a-Ga₂O₃, Ga atom (bonded to 5 O; 3.00 Å from the defect) at interstitial H (charge -1; as a hydroxyl; nearest metals Ga at 2.5 Å, Ga at 2.5 Å, Ga at 2.8 Å, Ga at 3.0 Å and Ga at 3.0 Å) / r2SCAN (remark: not checked against measurements; a learned potential made the glass; metals trap two of the electrons, and in HSE06 such forms are almost never as stable as charge +1; includes a lasting rearrangement of the glass; without the cell's charged background, about 0.2 eV higher per unit of positive charge; with the core hole its sign may differ) / ΔEB(Ga 1s, initial state) with respect to the pristine-film Ga average -0.73 eV / initial-state Ga 1s core-level shift (CLS) from the same atom's binding energy in the pristine structure -0.19 eV
low-density amorphous InGaZnO₄ (5.53 g/cm³), Ga atom (neighbours O at 1.82, 1.84 and 1.87 Å; H at 1.62 Å; nearest metal Ga at 3.06 Å; 1.62 Å from the defect) at an O vacancy holding two H (charge +2; as one H on metal and a hydroxyl; the missing O was bonded to 3 In and 1 Ga; nearest metals Ga at 1.9 Å, In at 2.3 Å, In at 2.4 Å, In at 2.6 Å and In at 3.5 Å) / r2SCAN (remark: not checked against measurements; a learned potential made the glass; includes a lasting rearrangement of the glass; without the cell's charged background, about 0.2 eV higher per unit of positive charge; with the core hole its sign may differ) / ΔEB(Ga 1s, initial state) with respect to the pristine-film Ga average 0.49 eV / initial-state Ga 1s core-level shift (CLS) from the same atom's binding energy in the pristine structure 0.74 eV
amorphous In-Ga-Zn-O (In:Ga:Zn = 2:1:1), Ga atom (bonded to 4 O; 2.65 Å from the defect) at an O vacancy (charge +2; the missing O was bonded to 2 In and 1 Ga; nearest metals In at 2.2 Å, Ga at 2.7 Å, Zn at 2.7 Å, In at 2.7 Å and Zn at 3.0 Å) / r2SCAN (remark: not checked against measurements; a learned potential made the glass; without the cell's charged background, about 0.2 eV higher per unit of positive charge; with the core hole its sign may differ) / ΔEB(Ga 1s, initial state) with respect to the pristine-film Ga average 0.20 eV / initial-state Ga 1s core-level shift (CLS) from the same atom's binding energy in the pristine structure 0.23 eV
amorphous indium-gallium oxide (1:5 In:Ga), Ga atom (bonded to 4 O; 3.42 Å from the defect) at interstitial H (charge -1; as H on metal; nearest metals Ga at 1.5 Å, Ga at 2.8 Å, Ga at 3.1 Å, Ga at 3.3 Å and In at 3.4 Å) / r2SCAN (remark: not checked against measurements; a learned potential made the glass; usually not the lowest form at this charge; without the cell's charged background, about 0.2 eV higher per unit of positive charge; with the core hole its sign may differ) / ΔEB(Ga 1s, initial state) with respect to the pristine-film Ga average -0.29 eV / initial-state Ga 1s core-level shift (CLS) from the same atom's binding energy in the pristine structure -0.09 eV